{"formula": "monoclinic Ni35IrTe24", "sg": "Pm, no. 6", "xc": "r²SCAN", "formation energy from the elements [eV per atom]": -0.1}
{"formula": "CsHf10RhZn3Bi4", "sg": "P4mm", "xc": "r²SCAN+rVV10", "average volume per atom [Å3/atom]": 24}